First-principles data

VCr2B6 (space group P6/mmm) by r2SCAN meta-GGA -> unscreened intraband plasma energy 3.59 eV, minimum unscreened plasma energy over polarizations 2.86 eV, position of the lowest plasmon resonance 11.40 eV, plasmonic quality factor −ε1/ε2 at 633 nm 0.20, αs (opaque sample) 41 %, visible transmittance T_vis at a film thickness of 10 nm 24 %
Pt2B (space group Pnnm) by r2SCAN meta-GGA -> unscreened intraband plasma energy 5.81 eV, minimum unscreened plasma energy over polarizations 4.87 eV, position of the lowest plasmon resonance 11.30 eV, αs (opaque sample) 47 %, visible transmittance T_vis at a film thickness of 10 nm 28 %, width of the hyperbolic region 0.00 eV
Sr2RuNbO6 (space group I4/m) by r2SCAN meta-GGA -> unscreened intraband plasma energy 2.14 eV, minimum unscreened plasma energy over polarizations 1.88 eV, position of the lowest plasmon resonance 0.92 eV, optical transparency window width ΔE above the plasmon 1.01 eV, αs (opaque sample) 76 %, visible transmittance T_vis at a film thickness of 10 nm 55 %
In5Ga (space group Cmmm) by r2SCAN meta-GGA -> unscreened intraband plasma energy 9.87 eV, minimum unscreened plasma energy over polarizations 9.42 eV, position of the lowest plasmon resonance 11.36 eV, plasmonic quality factor −ε1/ε2 at 633 nm 2.2, αs (opaque sample) 10 %, visible transmittance T_vis at a film thickness of 10 nm 13 %
CaY2Au4Al (space group R-3m) by r2SCAN meta-GGA -> unscreened intraband plasma energy 3.68 eV, position of the lowest plasmon resonance 12.11 eV, plasmonic quality factor −ε1/ε2 at 633 nm 0.37, αs (opaque sample) 36 %, visible transmittance T_vis at a film thickness of 10 nm 27 %, width of the hyperbolic region 0.00 eV
ordered LaIn1.5Al0.5 (space group Fmmm) by r2SCAN meta-GGA -> unscreened intraband plasma energy 3.78 eV, minimum unscreened plasma energy over polarizations 3.39 eV, position of the lowest plasmon resonance 12.48 eV, plasmonic quality factor −ε1/ε2 at 633 nm 0.26, αs (opaque sample) 44 %, visible transmittance T_vis at a film thickness of 10 nm 28 %
MgTiZnIn (space group Pmmm) by r2SCAN meta-GGA -> unscreened intraband plasma energy 3.30 eV, minimum unscreened plasma energy over polarizations 2.65 eV, position of the lowest plasmon resonance 13.29 eV, αs (opaque sample) 47 %, visible transmittance T_vis at a film thickness of 10 nm 24 %, width of the hyperbolic region 0.00 eV
Hf4NS5 (space group C2/m) by r2SCAN meta-GGA -> unscreened intraband plasma energy 2.63 eV, minimum unscreened plasma energy over polarizations 1.27 eV, position of the lowest plasmon resonance 1.38 eV, optical transparency window width ΔE above the plasmon 0.15 eV, αs (opaque sample) 57 %, visible transmittance T_vis at a film thickness of 10 nm 29 %
MoPd4Pt4 (space group I4/mmm) by r2SCAN meta-GGA -> unscreened intraband plasma energy 4.52 eV, minimum unscreened plasma energy over polarizations 4.23 eV, plasmonic quality factor −ε1/ε2 at 633 nm 0.59, αs (opaque sample) 26 %, visible transmittance T_vis at a film thickness of 10 nm 11 %, width of the hyperbolic region 0.00 eV
SrRhPdGa2 (space group P4/nmm) by r2SCAN meta-GGA -> unscreened intraband plasma energy 4.59 eV, minimum unscreened plasma energy over polarizations 3.27 eV, position of the lowest plasmon resonance 12.00 eV, plasmonic quality factor −ε1/ε2 at 633 nm 0.68, αs (opaque sample) 33 %, visible transmittance T_vis at a film thickness of 10 nm 35 %
MgPd2Sb2 (space group Pmmn) by r2SCAN meta-GGA -> unscreened intraband plasma energy 4.40 eV, minimum unscreened plasma energy over polarizations 3.72 eV, position of the lowest plasmon resonance 15.87 eV, plasmonic quality factor −ε1/ε2 at 633 nm 0.52, αs (opaque sample) 37 %, visible transmittance T_vis at a film thickness of 10 nm 34 %
LaPdPt3B (space group P6/mmm) by r2SCAN meta-GGA -> unscreened intraband plasma energy 3.89 eV, minimum unscreened plasma energy over polarizations 2.79 eV, position of the lowest plasmon resonance 20.00 eV, plasmonic quality factor −ε1/ε2 at 633 nm 0.00, αs (opaque sample) 40 %, visible transmittance T_vis at a film thickness of 10 nm 21 %
Y4HfZn5 (space group P4/mmm) by r2SCAN meta-GGA -> unscreened intraband plasma energy 3.33 eV, minimum unscreened plasma energy over polarizations 2.20 eV, position of the lowest plasmon resonance 13.12 eV, αs (opaque sample) 48 %, visible transmittance T_vis at a film thickness of 10 nm 25 %, width of the hyperbolic region 0.00 eV
CaYGa4 (space group I-4m2) by r2SCAN meta-GGA -> unscreened intraband plasma energy 4.41 eV, minimum unscreened plasma energy over polarizations 3.91 eV, position of the lowest plasmon resonance 13.68 eV, αs (opaque sample) 49 %, visible transmittance T_vis at a film thickness of 10 nm 32 %, width of the hyperbolic region 0.00 eV
Nb3WMn4 (space group Pmmm) by r2SCAN meta-GGA -> unscreened intraband plasma energy 4.88 eV, minimum unscreened plasma energy over polarizations 4.60 eV, position of the lowest plasmon resonance 11.18 eV, αs (opaque sample) 40 %, visible transmittance T_vis at a film thickness of 10 nm 9 %, width of the hyperbolic region 0.00 eV
Sc8As4S3 (space group C2/m) by r2SCAN meta-GGA -> unscreened intraband plasma energy 2.94 eV, minimum unscreened plasma energy over polarizations 2.80 eV, position of the lowest plasmon resonance 18.09 eV, αs (opaque sample) 57 %, visible transmittance T_vis at a film thickness of 10 nm 49 %, width of the hyperbolic region 0.00 eV
Sc3AuN (space group C2/c) by r2SCAN meta-GGA -> unscreened intraband plasma energy 2.86 eV, minimum unscreened plasma energy over polarizations 2.72 eV, position of the lowest plasmon resonance 13.09 eV, αs (opaque sample) 57 %, visible transmittance T_vis at a film thickness of 10 nm 37 %, width of the hyperbolic region 0.00 eV
CaCo2BP (space group I4mm) by r2SCAN meta-GGA -> unscreened intraband plasma energy 3.44 eV, minimum unscreened plasma energy over polarizations 3.17 eV, position of the lowest plasmon resonance 7.28 eV, αs (opaque sample) 50 %, visible transmittance T_vis at a film thickness of 10 nm 28 %, width of the hyperbolic region 0.00 eV
AuSnS2 (space group R-3m) by r2SCAN+rVV10 -> unscreened intraband plasma energy 3.40 eV, minimum unscreened plasma energy over polarizations 2.81 eV, position of the lowest plasmon resonance 1.31 eV, interband threshold energy Eib 1.86 eV, optical transparency window width ΔE above the plasmon 0.54 eV, αs (opaque sample) 68 %
Zr2Pd4Au3 (space group C2/m) by r2SCAN meta-GGA -> unscreened intraband plasma energy 3.46 eV, minimum unscreened plasma energy over polarizations 3.12 eV, position of the lowest plasmon resonance 11.76 eV, αs (opaque sample) 47 %, visible transmittance T_vis at a film thickness of 10 nm 19 %, width of the hyperbolic region 0.00 eV
HfSe (space group P63/mmc) by r2SCAN meta-GGA -> unscreened intraband plasma energy 3.58 eV, position of the lowest plasmon resonance 20.63 eV, αs (opaque sample) 47 %, visible transmittance T_vis at a film thickness of 10 nm 28 %, width of the hyperbolic region 0.00 eV, average interband dielectric loss factor ε″ over the 800–2500 nm band 31
ScZr3Rh4 (space group Pmmm) by r2SCAN meta-GGA -> unscreened intraband plasma energy 5.79 eV, minimum unscreened plasma energy over polarizations 5.08 eV, position of the lowest plasmon resonance 11.36 eV, plasmonic quality factor −ε1/ε2 at 633 nm 0.25, αs (opaque sample) 41 %, visible transmittance T_vis at a film thickness of 10 nm 43 %
Ti2Pt9Al (space group P4/mmm) by r2SCAN meta-GGA -> unscreened intraband plasma energy 2.93 eV, αs (opaque sample) 39 %, visible transmittance T_vis at a film thickness of 10 nm 9 %, width of the hyperbolic region 0.00 eV, average interband dielectric loss factor ε″ over the 800–2500 nm band 36
ordered Sc1.5In0.5N (space group P63/mmc) by r2SCAN meta-GGA -> unscreened intraband plasma energy 4.12 eV, minimum unscreened plasma energy over polarizations 1.19 eV, position of the lowest plasmon resonance 13.13 eV, plasmonic quality factor −ε1/ε2 at 633 nm 0.06, αs (opaque sample) 49 %, visible transmittance T_vis at a film thickness of 10 nm 39 %
LaAg2Sn2 (space group C2/m) by r2SCAN meta-GGA -> unscreened intraband plasma energy 3.71 eV, minimum unscreened plasma energy over polarizations 2.98 eV, position of the lowest plasmon resonance 12.13 eV, αs (opaque sample) 44 %, visible transmittance T_vis at a film thickness of 10 nm 23 %, width of the hyperbolic region 0.00 eV
TiNbPtAl (space group Pmmm) by r2SCAN meta-GGA -> unscreened intraband plasma energy 5.39 eV, minimum unscreened plasma energy over polarizations 4.43 eV, position of the lowest plasmon resonance 18.81 eV, plasmonic quality factor −ε1/ε2 at 633 nm 0.35, αs (opaque sample) 37 %, visible transmittance T_vis at a film thickness of 10 nm 29 %
Zr6RhPt (space group R-3) by r2SCAN meta-GGA -> unscreened intraband plasma energy 3.60 eV, minimum unscreened plasma energy over polarizations 3.41 eV, position of the lowest plasmon resonance 16.08 eV, plasmonic quality factor −ε1/ε2 at 633 nm 0.20, αs (opaque sample) 33 %, visible transmittance T_vis at a film thickness of 10 nm 15 %
Li2Mn2As2H (space group I4/mmm) by r2SCAN meta-GGA -> unscreened intraband plasma energy 3.40 eV, minimum unscreened plasma energy over polarizations 2.32 eV, position of the lowest plasmon resonance 16.86 eV, αs (opaque sample) 61 %, visible transmittance T_vis at a film thickness of 10 nm 53 %, width of the hyperbolic region 0.00 eV
Ca2NiAs2 (space group C2/m) by r2SCAN meta-GGA -> unscreened intraband plasma energy 2.63 eV, minimum unscreened plasma energy over polarizations 1.08 eV, position of the lowest plasmon resonance 14.61 eV, αs (opaque sample) 59 %, visible transmittance T_vis at a film thickness of 10 nm 37 %, width of the hyperbolic region 0.41 eV
LaPdGe (space group P-6m2) by r2SCAN meta-GGA -> unscreened intraband plasma energy 3.83 eV, minimum unscreened plasma energy over polarizations 3.67 eV, position of the lowest plasmon resonance 12.65 eV, plasmonic quality factor −ε1/ε2 at 633 nm 0.05, αs (opaque sample) 50 %, visible transmittance T_vis at a film thickness of 10 nm 37 %
AuSn2P (space group R3m) by r2SCAN meta-GGA -> unscreened intraband plasma energy 6.78 eV, minimum unscreened plasma energy over polarizations 6.30 eV, position of the lowest plasmon resonance 13.76 eV, plasmonic quality factor −ε1/ε2 at 633 nm 0.78, αs (opaque sample) 26 %, visible transmittance T_vis at a film thickness of 10 nm 15 %
Ca2Pd15Ag2 (space group R-3m) by r2SCAN meta-GGA -> unscreened intraband plasma energy 3.24 eV, minimum unscreened plasma energy over polarizations 3.12 eV, position of the lowest plasmon resonance 7.67 eV, plasmonic quality factor −ε1/ε2 at 633 nm 0.57, αs (opaque sample) 33 %, visible transmittance T_vis at a film thickness of 10 nm 29 %